First-principles data

[ωB97M-V//ωB97X-D3(BJ)] WCl5 + H⁺ dissociation channel of the isolated, rearranged WHCl5⁺ ion (remark: not checked against measurements): ΔE_diss(0 K) = 7.36 eV